First-principles data

Calculations on a Si vacancy (V_Si) in zinc-blende Si₀.₅Ge₀.₅ (ordered compound, not a random alloy, M_tot(q = 0) = 2 μB, M_tot(q = -1) = 3 μB, q = 0 in a local, not global, energy minimum) with HSE06 (remark: the spin is unsure; such barriers missed their lab check, and real ones can be far lower) yield a classical electron-capture energy barrier from the crossing of the configuration-coordinate curves, initial charge 0 of 0.55 eV, an E_b (Marcus), electron capture, q = 0 of 0.93 eV and a Marcus activation energy for hole capture by the defect in charge state -1 of 0.14 eV. Calculations on an interstitial C atom (Cᵢ) in baddeleyite-type HfO₂ (overall spin moment 0 μB when the defect charge is 0, 1 μB when it is -1, metastable arrangement when it is 0) with HISS (remark: a lower electronic state was found; one charge is never the lowest (negative U); such barriers missed their lab check, and real ones can be far lower) yield a classical electron-capture energy barrier from the crossing of the configuration-coordinate curves, initial charge 0 of 0.10 eV and an E_b (Marcus), electron capture, q = 0 of 0.07 eV. Calculations on a Ga atom occupying a Hf lattice site (Ga_Hf) in monoclinic ordered Hf₀.₅Zr₀.₅O₂ (#7) (total magnetic moment 1 μB for q = -2 and 0 μB for q = -3) with r2SCAN (remark: one charge is never the lowest (negative U); the same atoms are lower as another defect; such barriers missed their lab check, and real ones can be far lower) yield a classical electron-capture energy barrier from the crossing of the configuration-coordinate curves, initial charge -2 of 0.27 eV. Calculations on a Hg atom occupying a Si lattice site (Hg_Si) in alpha-quartz SiO₂ (#154) (overall spin moment 0 μB when the defect charge is 0, 1 μB when it is -1, metastable arrangement when it is 0) with r2SCAN (remark: a lower electronic state was found; one vibration describes it poorly; such barriers missed their lab check, and real ones can be far lower) yield a classical thermal barrier for hole capture from the 1D configuration-coordinate model, starting charge state -1 of 0.39 eV and a Marcus activation energy for hole capture by the defect in charge state -1 of 0.08 eV. Calculations on an Os atom occupying a Zr lattice site (Os_Zr) in baddeleyite (ZrO₂) (overall spin moment 0 μB when the defect charge is -2, 1 μB when it is -3, metastable arrangement when it is -2) with DD-r2SCAN (remark: a lower electronic state was found; one charge is never the lowest (negative U); one vibration describes it poorly; such barriers missed their lab check, and real ones can be far lower) yield a classical electron-capture energy barrier from the crossing of the configuration-coordinate curves, initial charge -2 of 1.61 eV. With r2SCAN, we obtain for Ni on a lattice site (Ni_Si) in Si (total magnetic moment 0 μB for q = 0 and 1 μB for q = -1) (remark: the spin is unsure; the carrier changes its orbital on the way; from an extrapolated curve; such barriers missed their lab check, and real ones can be far lower) a classical electron-capture energy barrier from the crossing of the configuration-coordinate curves, initial charge 0 of 0.11 eV. Calculations on the vacancy-Sc pair (V_N–Sc_Ga) in Ga1 N1 (total magnetic moment 1 μB for q = +2 and 0 μB for q = +1) with HSE06 (remark: such barriers missed their lab check, and real ones can be far lower) yield a classical electron-capture energy barrier from the crossing of the configuration-coordinate curves, initial charge +2 of 1.13 eV, an E_b (Marcus), electron capture, q = +2 of 1.22 eV, a classical thermal barrier for hole capture from the 1D configuration-coordinate model, starting charge state +1 of 0.06 eV and a Marcus activation energy for hole capture by the defect in charge state +1 of 0.06 eV. With DD-r2SCAN, we obtain for an In vacancy (V_In) in bixbyite In₂O₃ (#206) (In site with 6 O ligands, mean bond length 2.19 Å, net spin moment 0 μB when the charge is -1 and 1 μB when it is -2, metastable geometry at charge -1) (remark: one charge is never the lowest (negative U); a lower electronic state was found; the carrier changes its orbital on the way; the host also self-traps holes; such barriers missed their lab check, and real ones can be far lower) a classical thermal barrier for hole capture from the 1D configuration-coordinate model, starting charge state -2 of 0.10 eV and a Marcus activation energy for hole capture by the defect in charge state -2 of 0.11 eV. Calculations on the vacancy-Ge pair (V_N–Ge_Si) in beta-Si₃N₄ (N site with 3 Si ligands, mean bond length 1.73 Å, net spin moment 1 μB when the charge is 0 and 0 μB when it is -1, metastable geometry at charge -1) with HISS (remark: such barriers missed their lab check, and real ones can be far lower) yield a classical electron-capture energy barrier from the crossing of the configuration-coordinate curves, initial charge 0 of 0.86 eV, an E_b (Marcus), electron capture, q = 0 of 0.69 eV, a classical thermal barrier for hole capture from the 1D configuration-coordinate model, starting charge state -1 of 1.55 eV and a Marcus activation energy for hole capture by the defect in charge state -1 of 1.10 eV. With HSE06, we obtain for a C atom occupying an O lattice site (C_O) in beta-Ga₂O₃ (#12) (O site with 3 Ga ligands, mean bond length 1.91 Å, net spin moment 0 μB when the charge is +4 and 1 μB when it is +3, metastable geometry at charge +4) (remark: it has rearranged away from the named sites; one charge is never the lowest (negative U); an unsure charge correction; from an extrapolated curve; such barriers missed their lab check, and real ones can be far lower) a classical electron-capture energy barrier from the crossing of the configuration-coordinate curves, initial charge +4 of 0.07 eV. With HSE06, we obtain for a silicon divacancy (V_Si–V_Si) in 4H-SiC (kk configuration on Si sites, total magnetic moment 2 μ_B for q = 0 and 3 μ_B for q = -1) (remark: the same atoms are lower as another defect; the spin is unsure; may be a broken-symmetry spin state; from an extrapolated curve; such barriers missed their lab check, and real ones can be far lower) a classical thermal barrier for hole capture from the 1D configuration-coordinate model, starting charge state -1 of 1.07 eV. Calculations on an interstitial H atom (Hᵢ) in cubic diamond (C) (total magnetic moment 0 μB for q = +1 and 1 μB for q = 0) with r2SCAN (remark: from an extrapolated curve; such barriers missed their lab check, and real ones can be far lower) yield a classical electron-capture energy barrier from the crossing of the configuration-coordinate curves, initial charge +1 of 1.08 eV. Calculations on a Mn atom occupying a Zn lattice site (Mn_Zn) in O1 Zn1 (total magnetic moment 3 μB for q = +2 and 4 μB for q = +1) with HSE06 (remark: such barriers missed their lab check, and real ones can be far lower) yield a classical thermal barrier for hole capture from the 1D configuration-coordinate model, starting charge state +1 of 0.19 eV. With HSE06, we obtain for a native Ga interstitial (Gaᵢ) in monoclinic Ga1 In1 O4 Zn1 (#10) (cation-ordered cell, M = 0 μB at charge +3, M = 1 μB at charge +2, metastable structure in charge state +3) (remark: the same atoms are lower as another defect; one charge is never the lowest (negative U); from an extrapolated curve; such barriers missed their lab check, and real ones can be far lower) a classical electron-capture energy barrier from the crossing of the configuration-coordinate curves, initial charge +3 of 0.04 eV, an E_b (Marcus), electron capture, q = +3 of 0.06 eV and a Marcus activation energy for hole capture by the defect in charge state +2 of 0.84 eV. With HISS, we obtain for a Zn atom occupying a La lattice site (Zn_La) in hexagonal La₂O₃ (#164) (total magnetic moment 1 μB for q = 0 and 0 μB for q = -1) (remark: the same atoms are lower as another defect; the host also self-traps holes; from an extrapolated curve; such barriers missed their lab check, and real ones can be far lower) a classical thermal barrier for hole capture from the 1D configuration-coordinate model, starting charge state -1 of 0.01 eV.